First-principles data

[HSE06 ΔSCF on r²SCAN+rVV10 geometries] bare (100)-oriented silicon surface with asymmetric dimers in a primitive (2×2) pattern, C atom (in C5H5Mg; bonded to H, 2 C and Mg; one of 5 alike) of the adsorbed product of the step MgCp2 → Mg(C5H5)* + C5H5*, adsorbed at an areal density of 0.85/nm² (remark: its lab check passed, but had no case like this; the product may have lower forms): core-level C 1s binding energy (from the vacuum level of the adsorbate-free surface, calibrated to one measured line) = 289.13 eV